Calculations on La$_2$Mn$_3$Cu$_9$P$_7$(10$\bar{1}$0) (P$\bar{6}$) (terminated by Cu over P) with r2SCAN meta-GGA yield a WF of 3.63 eV.
Calculations on YNiGe$_2$(001) (Cmcm) (terminated by YNiGe$_2$ over YNiGe$_2$) with r2SCAN meta-GGA yield a WF of 4.11 eV.
With r2SCAN meta-GGA, we obtain for Ti$_3$CO$_2$(010) (Fddd) (terminated by Ti over TiCO$_2$) a WF of 2.50 eV.
Calculations on SrTiPt$_2$Al(101) (I$\bar{4}$m2) (terminated by a half layer of Sr over Ti) with r2SCAN meta-GGA yield a WF of 2.88 eV.
With r2SCAN meta-GGA, we obtain for Heusler ScCu$_2$Ga(100) (terminated by 2 Cu over ScGa) a WF of 4.39 eV.
Calculations on MgBeSi$_2$P$_4$(101) (I$\bar{4}$) (terminated by P over Be) with r2SCAN meta-GGA yield a WF of 5.64 eV.
With r2SCAN meta-GGA, we obtain for Fe$_2$NiPd(001) (P4/mmm) (terminated by 2 Fe over NiPd) a WF of 4.55 eV.
Calculations on Rh$_2$Al$_9$(001) (P2$_1$/c) (terminated by a half layer of Rh over Al) with r2SCAN meta-GGA yield a WF of 3.92 eV.
Calculations on the (100) surface of CsNa2Si17 (Fd-3m) (ending in 2 Si over 4 Si) with r2SCAN meta-GGA yield a WF of 3.81 eV.
With r2SCAN meta-GGA, we obtain for skutterudite RhAs$_3$(211) (terminated by As over a half layer of Rh and As) a WF of 4.83 eV.
Calculations on the (110) surface of Ti8C4O3 (C2/m) (ending in 3 Ti (out of 4 Ti) over C2O2, 4 Ti and C2O) with r2SCAN meta-GGA yield a WF of 4.31 eV.
With r2SCAN meta-GGA, we obtain for a (101)-oriented surface of tetragonal NdNi₂Si₂ (neodymium nickel silicide) (I4/mmm) (outermost layer Si, subsurface Ni) a WF of 4.75 eV.
With r2SCAN meta-GGA, we obtain for Zr$_4$CN(011) (Imma) (terminated by a half layer of N over 4 Zr) a WF of 3.97 eV.
Calculations on ScSn$_3$(001) (Cmcm) (terminated by ScSn$_3$ over ScSn$_3$) with r2SCAN meta-GGA yield a WF of 4.19 eV.
With r2SCAN meta-GGA, we obtain for NbMo$_7$(001) (P4/mmm) (terminated by a half layer of NbMo over 2 Mo) a WF of 3.48 eV.
With r2SCAN meta-GGA, we obtain for MgRh$_4$(110) (I4/m) (terminated by a half layer of Mg over Rh) a WF of 3.74 eV.
With r2SCAN meta-GGA, we obtain for MnFe$_2$Ge$_2$(100) (Pmma) (terminated by a half layer of MnFe over FeGe$_2$) a WF of 3.87 eV.
Calculations on Fe$_3$Si$_4$(010) (C2/m) (terminated by Fe$_3$Si$_4$ over Fe$_3$Si$_4$) with r2SCAN meta-GGA yield a WF of 4.61 eV.
Calculations on Mg$_2$CoRh$_5$B$_2$(210) (P4/mbm) (terminated by Mg over Mg and CoRh$_3$) with r2SCAN meta-GGA yield a WF of 4.14 eV.
With r2SCAN meta-GGA, we obtain for NiRh$_2$Se$_4$(100) (C2/m) (terminated by 2 Se over Rh) a WF of 5.69 eV.
With r2SCAN meta-GGA, we obtain for Li$_2$Nd$_2$Ge$_3$(010) (Cmcm) (terminated by a half layer of Nd over 2 Li) a WF of 2.77 eV.
With r2SCAN meta-GGA, we obtain for Nb$_3$VSe$_6$(10$\bar{1}$0) (P6$_3$22) (terminated by a half layer of Nb$_2$Se$_4$ over Nb$_2$VSe$_4$) a WF of 4.53 eV.
Calculations on YFe$_4$Ge$_2$(110) (P4$_2$/mnm) (terminated by Y$_2$Ge$_2$ over 2 Fe) with r2SCAN meta-GGA yield a WF of 3.68 eV.
Calculations on ScAu$_2$(101) (I4/mmm) (terminated by a half layer of Au over Sc) with r2SCAN meta-GGA yield a WF of 4.16 eV.